| Formula | Symmetry | System | Method | Remark | Result |
|---|---|---|---|---|---|
| tantalum trialuminide | - | (100)-oriented slab, about 8 Å thick, with Ga for the outermost Al | PW91 | - | electronic DOS in a window of about ±0.2 eV centered on the Fermi energy 0.588 states/eV per atom |
| HfZrN | #31 | (100)-oriented surface, 6.5 Å film | r²SCAN | - | work function Φ 3.15 eV |
| Sr2HfTiO6 | #87 | - | LDA | doubtful | mh* (harmonic average over directions) 1.986 m₀ |
| KCuS2 | Cmcm | (100) surface, 5.4 Å film | PBEsol+D3(BJ) | - | electron affinity χ 3.58 eV |